DFT-LDA predicts that Pb3Bi2S6 (R-3m) has a lowest zone-center optical phonon frequency (negative if imaginary) of 26.34 cm^-1.

r2SCAN meta-GGA predicts that Ga3NPSb (P3m1) has a formation energy per atom of -0.06 eV per atom.

HSEsol gives Ni5Pt (P-6m2) a net magnetization of 0.93 μB/atom.

r2SCAN meta-GGA gives Al2GaIn2Sb5 (R3m) (at 0.5 GPa) a volume of 31.3 Å3/atom.

PET-MAD-S 1.6 (machine-learned potential) predicts that RaMgPH (P3m1) has a lowest zone-center optical phonon frequency (negative if imaginary) of 102.5 cm^-1.

MACE-MPA-0 (machine-learned potential) gives GaAl4PSb4 (R3m) a modulus of rigidity (Hill average) of 26.35 GPa, an aggregate Young's modulus Y (VRH) of 68.49 GPa, an elastic stiffness c11 of 96.14 GPa, an elastic stiffness c12 of 39.18 GPa, an elastic stiffness c13 of 33.58 GPa and an elastic stiffness c33 of 108.4 GPa.

HSE06 hybrid DFT gives GaAl3P3N (Pmm2) a calculated band-gap energy of 1.63 eV.

r2SCAN meta-GGA gives Ba2CaRuS6 (I4/m) a modulus of rigidity (Hill average) of 28.77 GPa, an aggregate Young's modulus Y (VRH) of 74.97 GPa, an elastic stiffness c11 of 144.7 GPa, an elastic stiffness c12 of 47.86 GPa and an elastic stiffness c13 of 23.68 GPa.